PBEsol predicts that an As substitutional on Ga in alpha-Ga2O3 (charge +2) has a distance from As to O (the 3 nearest O) of 1.83 Å, a stretching force constant between As and O (the 3 nearest O) of 9.2 eV/Å², a distance from As to O (the 4th to 6th nearest O) of 1.93 Å and a stretching force constant between As and O (the 4th to 6th nearest O) of 3.7 eV/Å². HSE06 predicts that an As substitutional on Zn in ZnInGaO4 in R3m (ordered model, charge +1) (remark: its small supercell probably lowers the symmetry) has a distance from As to O (the 2 nearest O) of 1.83 Å, a stretching force constant between As and O (the 2 nearest O) of 13.2 eV/Å², a distance from As to O (the 3rd nearest O) of 1.86 Å, a stretching force constant between As and O (the 3rd nearest O) of 8.7 eV/Å², a distance from As to O (the 4th nearest O) of 2.53 Å and a stretching force constant between As and O (the 4th nearest O) of -1.4 eV/Å². r2SCAN gives an As substitutional on Hf in baddeleyite-type HfO2 (charge -1) a distance from As to O (the 5th nearest O) of 2.57 Å, a stretching force constant between As and O (the 5th nearest O) of -1.1 eV/Å², a distance from As to O (the 6th nearest O) of 2.57 Å, a stretching force constant between As and O (the 6th nearest O) of -0.9 eV/Å², a distance from As to O (the 7th nearest O) of 2.67 Å and a stretching force constant between As and O (the 7th nearest O) of -0.8 eV/Å². HSE06 gives As on Al's site in alpha-Al2O3 in R-3c (neutral) a distance from As to O (the 3 nearest O) of 2.01 Å, a stretching force constant between As and O (the 3 nearest O) of 3.1 eV/Å², a distance from As to O (the 4th to 6th nearest O) of 2.13 Å and a stretching force constant between As and O (the 4th to 6th nearest O) of 1.1 eV/Å².